DFT results

r2SCAN meta-GGA predicts that a neutral Li-on-Ge antisite defect (Li_Ge) in LiB4Ge [Pmmm, no. 47] (24-atom simulation cell, with respect to the elemental phases) (remark: doubtful: it includes the strain energy of another functional's geometry) has a formation energy E_f of -2.08 eV.
HSE03 predicts that neutral interstitial H (H_i) in CuThRbS3 [Cmcm, no. 63] (36 atoms/cell) has a theoretical HOMO-LUMO gap of 1.370 eV, a net spin magnetisation per cell of 1 μ_B and a maximum atom-resolved spin moment of 0.430 μ_B.
revPBE+D3(BJ) gives a neutral Ge vacancy (V_Ge) in GeS2 (germanium disulfide) [P4_2/nmc, no. 137] (S-rich limit, 24-atom supercell) (remark: doubtful: it includes the strain energy of another functional's geometry) a formation energy E_f of 1.75 eV.
DFT (PBEsol) predicts that a (110)-oriented surface of SiTe2 (silicon ditelluride) [I-42d, no. 122] (20.0 Å thick layer) has an ionization potential (IP) of 5.42 eV.
DFT (PBE) gives As replacing Se (As_Se) in Bi2O2Se (bismuth oxyselenide) [I4/mmm, no. 139] (1 out of 5) a maximum atom-resolved spin moment of 0.229 μ_B.
PBE+D3(BJ) predicts that Sb2STe2 [C2/m] has a formation enthalpy of -0.18 eV per atom.
CHGNet 0.3.0 (machine-learned potential) predicts that the (110) rocksalt lead sulfide surface (10.6 Å thick layer) has a surface energy γ of 0.19 J/m^2.
DFT-LDA predicts that neutral interstitial N (N_i) in CuGeAs [F-43m, no. 216] (24 atoms/cell) has a N(E) within ~0.4 eV of E_F of 0.327 states/eV per atom.